When CdCu$_{4}$S$_{5}$ (R3m, #160) is calculated with PW91, the formation energy is -0.27 eV/atom.

We ran PBE on TmSmNi$_{17}$ (R3m, #160) and found that its formation energy is -0.19 eV/atom.

We ran PBEsol on ScGaN$_{2}$ (C2/m, #12) and found that its formation energy is -1.12 eV/atom.

When Fe$_{4}$Co (I4/mmm, #139) is calculated with PET-OMat-S (machine-learned potential), the formation energy is 0.09 eV/atom.